{"compound": "BaPtSi3", "space_group": "I4mm", "method": "r2SCAN meta-GGA", "N(E) within ~0.2 eV of E_F [states/eV per atom]": 0.328}
{"compound": "Ag3Ge", "space_group": "No. 59", "method": "BEEF-vdW", "reflectance (589 nm) [%]": 66.07, "index of refraction at 589 nm": 3.086, "extinction coefficient at 589 nm": 4.436, "index of refraction at 193 nm": 0.958, "extinction coefficient at 193 nm": 1.634}
{"compound": "MgS4Ta2", "space_group": "No. 44", "system": "under an applied pressure of 12 GPa", "method": "HSE06 hybrid DFT", "theoretical band-gap energy [eV]": 0.57}
{"compound": "C22H32Se4", "space_group": "No. 2", "system": "in the C22H32S4 lattice", "method": "HSE06+D3(BJ)", "theoretical band-gap energy [eV]": 2.25}
{"compound": "Ga6Mg2N", "space_group": "No. 225", "method": "DFT (PBEsol)", "remark": "doubtful", "N(E) within ~0.2 eV of E_F [states/eV per atom]": 0.337}
{"compound": "Ag3AuO6", "space_group": "No. 1", "method": "HSE06 hybrid DFT", "theoretical band-gap energy [eV]": 1.78}
{"compound": "AgAlNi2Te4", "space_group": "No. 121", "method": "MACE-MPA-0 (machine-learned potential)", "Hill shear modulus [GPa]": 17.50, "Young's modulus (Voigt–Reuss–Hill average) [GPa]": 47.53, "c11 [GPa]": 74.22, "c12 [GPa]": 51.40, "c13 [GPa]": 46.30, "c33 [GPa]": 66.89}
{"compound": "GdAlH6", "space_group": "R-3m", "method": "HSE06 hybrid DFT", "theoretical band-gap energy [eV]": 2.73}
{"compound": "Ni2Pd2Pt4Zn", "space_group": "No. 44", "method": "r2SCAN meta-GGA", "magnetic moment [μB per atom]": 0.32}
{"compound": "C13H11Br2N2Sb", "space_group": "No. 8", "system": "(001) in-plane biaxial strain of +2%", "method": "r2SCAN meta-GGA", "remark": "doubtful", "reciprocal of the direction-averaged inverse hole effective mass [mₑ]": 7.081}
{"compound": "Hf3S5Se5Ti2", "space_group": "No. 8", "method": "rVV10", "heat of formation [eV/atom]": -1.38}
{"compound": "P2Ru2Y", "space_group": "No. 129", "method": "PET-OMat-S (machine-learned potential)", "c44 [GPa]": 29.01, "VRH Poisson's ratio": 0.394, "polycrystalline P-wave velocity [km/s]": 5.481, "shear sound speed (polycrystalline) [km/s]": 2.292, "Θ_D (elastic) [K]": 306.1}